Computed values

| Crystal | Case | Theory | Remark | Quadrupole coupling eQVzz/h of ¹⁴N [MHz] | Field-gradient asymmetry η |
|---|---|---|---|---|---|
| cubic BN | Va$_{N}$-O$_{N}$ complex, charge +1, spin 1/2, about Cs symmetry, nucleus: N with 4 B at 1.54 to 1.56 Å, 2.54 Å from the atom with the most spin, mean of 2 alike | HSE06 | this charge is never the stable one; the sign means little, as η is near 1 | -0.23 | 0.93 |